Calculated properties

1. C6H12Cl2MnN4O2 (P21/c): r²SCAN+rVV10 minimum O–H interatomic distance 0.98 Å, minimum N–H interatomic distance 1.02 Å, minimum C–H interatomic distance 1.08 Å, minimum C–N interatomic distance 1.32 Å, minimum H–Cl interatomic distance 2.16 Å, minimum Mn–N interatomic distance 2.19 Å
2. BaHo2ZnO5 (Pnma): r²SCAN minimum Zn–O interatomic distance 1.97 Å, minimum Ho–O interatomic distance 2.28 Å, minimum Ba–O interatomic distance 2.70 Å
3. C10H10Cl2HgN6O2 (P-1): r²SCAN+rVV10 minimum N–H interatomic distance 1.01 Å, minimum C–H interatomic distance 1.08 Å, minimum C–O interatomic distance 1.24 Å, minimum C–N interatomic distance 1.33 Å, minimum Hg–Cl interatomic distance 2.51 Å
4. Zn4CuCa2Si3 (P-4m2): r²SCAN minimum Zn–Si interatomic distance 2.41 Å, minimum Cu–Zn interatomic distance 2.47 Å, minimum Ca–Si interatomic distance 3.10 Å
5. MoTlCsCl6 (P312): r²SCAN+U+rVV10 minimum Mo–Cl interatomic distance 2.40 Å, minimum Tl–Cl interatomic distance 3.13 Å, minimum Cs–Cl interatomic distance 3.40 Å
6. Sc2Rb3Br9 (P63/mmc): r²SCAN+rVV10 minimum Sc–Br interatomic distance 2.54 Å, minimum Rb–Br interatomic distance 3.68 Å
7. K4AtO5 (I4): r²SCAN minimum At–O interatomic distance 1.95 Å, minimum K–O interatomic distance 2.67 Å
8. Bi4CrS7 (C2/m): r²SCAN minimum Cr–S interatomic distance 2.41 Å, minimum Bi–S interatomic distance 2.62 Å
9. C10H11BrN3O3Re (P-1): r²SCAN+rVV10 minimum N–H interatomic distance 1.02 Å, minimum C–H interatomic distance 1.08 Å, minimum C–O interatomic distance 1.16 Å, minimum C–N interatomic distance 1.28 Å, minimum Re–C interatomic distance 1.89 Å, minimum H–Br interatomic distance 2.35 Å
10. Sb3AsTe3 (R-3m): r²SCAN+rVV10 minimum Sb–As interatomic distance 2.77 Å, minimum Sb–Te interatomic distance 2.98 Å
11. Zn3Ba2F10 (C2/m): r²SCAN minimum Zn–F interatomic distance 1.97 Å, minimum Ba–F interatomic distance 2.64 Å
12. Ba2IrBiN (P4/mmm): r²SCAN+rVV10 minimum Ir–N interatomic distance 1.86 Å, minimum Ba–N interatomic distance 3.06 Å, minimum Ba–Bi interatomic distance 3.58 Å
13. AuSrP (P-6m2): r²SCAN minimum Au–P interatomic distance 2.50 Å, minimum Sr–P interatomic distance 3.27 Å, minimum Sr–Au interatomic distance 3.28 Å
14. AlTa5Si2 (I4/mcm): r²SCAN minimum Si–Si interatomic distance 2.41 Å, minimum Ta–Si interatomic distance 2.59 Å, minimum Ta–Al interatomic distance 2.75 Å
15. LaYAu4 (P4/mmm): r²SCAN minimum Au–Au interatomic distance 2.93 Å, minimum Y–Au interatomic distance 2.98 Å, minimum La–Au interatomic distance 3.15 Å
16. IrRhTa6 (Pm-3): r²SCAN minimum Ta–Ta interatomic distance 2.57 Å, minimum Ta–Ir interatomic distance 2.87 Å, minimum Ta–Rh interatomic distance 2.87 Å
17. MgICl (C2/m): r²SCAN+rVV10 minimum Mg–Cl interatomic distance 2.49 Å, minimum Mg–I interatomic distance 2.88 Å
18. BaH2P2O6·2H2O (C2221): r²SCAN minimum H–O interatomic distance 0.97 Å, minimum P–O interatomic distance 1.51 Å, minimum Ba–O interatomic distance 2.78 Å
19. Cs2P3Se6 (P21/c): r²SCAN+rVV10 minimum P–Se interatomic distance 2.13 Å, minimum P–P interatomic distance 2.23 Å, minimum Cs–P interatomic distance 3.51 Å, minimum Cs–Se interatomic distance 3.64 Å
20. FrH2Cl3 (C2/c): r²SCAN+rVV10 minimum H–Cl interatomic distance 1.38 Å, minimum Fr–Cl interatomic distance 3.51 Å
21. HfZr2Au (P4/mmm): r²SCAN minimum Zr–Au interatomic distance 2.99 Å, minimum Hf–Zr interatomic distance 3.15 Å
22. CePbKCl6 (P-31c): r²SCAN+U minimum Ce–Cl interatomic distance 2.78 Å, minimum Pb–Cl interatomic distance 2.90 Å, minimum K–Cl interatomic distance 3.17 Å
23. RhCuF6 (P-31c): r²SCAN minimum Cu–F interatomic distance 1.94 Å, minimum Rh–F interatomic distance 1.95 Å
24. GdAl3B4O12 (C2): r²SCAN minimum B–O interatomic distance 1.36 Å, minimum Al–O interatomic distance 1.85 Å, minimum Gd–O interatomic distance 2.33 Å